{"formula": "(V_O + 2H) defect near the interface of Si4O5N2 with the Si(001) substrate", "case": "a-Si4O5N2 side of interface 1, d = 4.7 Å", "xc": "r2SCAN", "remark": "one site in one model; one charge is only metastable; the passivant doesn't stay bonded at the defect; the defect moves or rebonds away from this site; its rebonding leaves an atom further out short of a bond; its depth differs with its charge; the same calculation in HSE06 missed its lab check", "energy of the +4/0 charge transition level above the valence-band maximum of silicon [eV]": -1.55}
{"formula": "P replacing one Si atom near the interface of the SiO2/Si(001) stack after H addition", "case": "depth in Si = 7.8 Å, relative to interface 1", "xc": "r2SCAN", "remark": "one site in one model; a metastable level in HSE06; the passivant doesn't stay bonded at the defect; the same calculation in HSE06 missed its lab check", "energy of the +2/+1 charge transition level above the valence-band maximum of silicon [eV]": 0.06, "energy of the +1/0 charge transition level above the valence-band maximum of silicon [eV]": 0.03}
{"formula": "O vacancy with added N near the interface of La-doped HfO2/SiO2 on Si(001)", "case": "depth 0.2 Å in the amorphous HfO2, from interface 2 (the first interface between SiO2 and HfO2)", "xc": "HISS", "remark": "one site in one model; the same calculation in HSE06 missed its lab check", "energy of the 0/-1 charge transition level above the valence-band maximum of silicon [eV]": 0.01}